Computed values

MACE-MPA-0 (machine-learned potential) run on ordered Hf0.5Ti1.5Al (space group P-3m1, trigonal) finished: polycrystalline shear modulus in the Voigt-Reuss-Hill approximation = 82.35 GPa, VRH Young's modulus = 205.9 GPa, elastic stiffness c11 = 258.6 GPa, elastic stiffness c12 = 96.93 GPa, elastic stiffness c13 = 69.22 GPa, elastic stiffness c33 = 250.3 GPa
r2SCAN meta-GGA run on Y2NBi (space group P4/nmm), +2% biaxial strain in the (110) plane, other dimensions held finished: lowest zone-center optical phonon frequency (negative if imaginary) = 47.80 1/cm
HSE06 hybrid DFT run on Ba2 In1 Mg3 (space group R-3m, rhombohedral) finished: bulk modulus B0 = 25 GPa
r2SCAN meta-GGA run on Au2 Ca1 Mg1 (space group P4/mmm, tetragonal) finished: ab-plane ρ × λ = 11.09 10⁻¹⁶ Ω m², ρλ along the c-axis = 8.643 10⁻¹⁶ Ω m²